low-density a-InGaZnO4 model with ρ = 5.24 g·cm⁻³, Zn atom (neighbours O at 1.91, 1.98, 2.01 and 2.09 Å; nearest metal Zn at 3.11 Å; 2.3 Å from the defect) at an O vacancy (charge +2; the missing O was bonded to 2 In and 1 Zn; nearest metals In at 2.0 Å, In at 2.1 Å, Zn at 2.3 Å, Ga at 3.1 Å and Zn at 3.2 Å); HSE06 ΔSCF on r2SCAN geometries (remark: not checked against measurements; a learned potential made the glass; includes a lasting rearrangement of the glass; without the cell's charged background, about 0.2 eV higher per unit of positive charge); ΔBE(Zn 2p) relative to the Zn mean in the defect-free film 0.14 eV